First-principles data

A Zn atom (with a share of the trapped electrons; neighbours O at 2.00, 2.05 and 2.08 Å; nearest metal Ga at 2.42 Å; 2.46 Å from the defect) at interstitial H (charge -1; as a hydroxyl; nearest metals Zn at 2.5 Å, In at 2.6 Å, In at 2.7 Å, In at 2.7 Å and In at 2.7 Å) in amorphous InGaZnO4 (cooled at 3 K/ps) was studied in r²SCAN ΔSCF (remark: not checked against measurements; a learned potential made the glass; metals trap two of the electrons, and in HSE06 such forms are almost never as stable as charge +1; includes a lasting rearrangement of the glass; without the cell's charged background, about 0.2 eV higher per unit of positive charge), where its Zn 2p core-level binding energy shift relative to the Zn average in the defect-free film equals -0.20 eV.

Within HSE06 ΔSCF on r²SCAN+rVV10 geometries, a C atom (bonded to 2 H, O and C; one of 5 alike) of intact adsorbed Ta(OEt)5 on hydroxylated α-Al2O3(0001), with 15.3 bridging OH per nm² (coverage 0.73 per nm²) (remark: not checked against measurements) is found to have a core-level C 1s binding-energy shift (relative to C bonded to 2 H, O and C in gaseous Ta(OEt)5) of -0.98 eV.